Q: What does SevenNet-l3i5+D3(BJ) (machine-learned potential) give for Sc2CCl2 (R-3m)?
A: The frequency of the highest optical mode at Γ in the computed cell is 581.6 cm^-1.

Q: What does GGA-PBEsol give for BaCoO₂ (Cmcm, no. 63)?
A: The lowest zone-centre optic mode frequency (negative when imaginary) is 75.57 cm^-1.

Q: What does LDA give for Cu₃Ti (Fm3̄m, no. 225)?
A: The E_form is -0.08 eV/atom.

Task: estimate the r2SCAN-L result for Hf₂Nb₂CN₃ (P4/mmm, no. 123).
Answer: mean atomic volume 11.3 Å^3/atom

Task: estimate the HSE06 result for InAl₃P₂SbAs (Amm2, no. 38).
Answer: calculated E_gap 0.65 eV

Q: What does r²SCAN give for HfV₃S₆ (R3̄, no. 148)?
A: The E_form is -1.12 eV/atom.

Q: What does HSE06 give for Na2La2SSe3 (P3m1)?
A: The calculated E_gap is 2.80 eV.

Task: estimate the SevenNet-0 (machine-learned potential) result for CdGaAlSSe₃ (P1, no. 1) ((001) plane strained biaxially by -2%).
Answer: mean atomic volume 25.6 Å^3/atom

Q: What does vdW-DF3-opt2 give for Sn3SiGe4 (Cm)?
A: The density of states within about 0.2 eV of the Fermi energy is 0.103 states/eV per atom.

Task: estimate the HSE06+D3(BJ) result for monoclinic indium(II) selenide.
Answer: mean atomic volume 24.9 Å^3/atom

Q: What does PET-MAD-S 1.6 (machine-learned potential) give for HfTi₅C₃N₃ (P4mm, no. 99)?
A: The elastic stiffness constant C44 is 147.3 GPa, the VRH Poisson's ratio is 0.223, the longitudinal wave speed c_L in a polycrystal is 8.457 km/s, the transverse wave speed c_T in a polycrystalline solid is 5.049 km/s and the elastic-constant Debye temperature T_D is 764.2 K.

Q: What does GGA-PBEsol give for MgV₂Rh₃ (P4/mmm, no. 123)?
A: The ħω_p,c is 4.197 eV, the directionally averaged resistivity–mean free path product is 7.561 10⁻¹⁶ Ω m², the ρ_0λ within the basal plane is 6.531 10⁻¹⁶ Ω m², the (ρλ)_c is 11.04 10⁻¹⁶ Ω m², the VRH Poisson's ratio is 0.311 and the longitudinal wave speed c_L in a polycrystal is 5.722 km/s.